{"formula": "a-InGaZnO4 (cooling rate 270 K/ps)", "case": "O atom (neighbours Ga at 1.92 Å (which has 4 O), In at 2.19 Å (3 O), In at 2.34 Å (5 O), In at 2.40 Å (6 O); 2.75 Å from the defect) at an O vacancy holding one H (charge 0; as H on metal; the missing O was bonded to 2 In and 2 Zn; nearest metals Zn at 1.9 Å, In at 2.0 Å, In at 2.5 Å, Zn at 2.8 Å and In at 3.5 Å)", "xc": "HSE06 on r²SCAN geometries", "remark": "not checked against measurements; a learned potential made the glass; this form is never the stable one in HSE06", "isotropic ¹⁷O hyperfine constant a_iso [MHz]": -30.9, "¹⁷O hyperfine tensor eigenvalue closest to zero [MHz]": -20.2, "principal value of A(¹⁷O) with the second-largest magnitude [MHz]": -20.4, "¹⁷O HFC tensor principal value of greatest magnitude [MHz]": -52.1}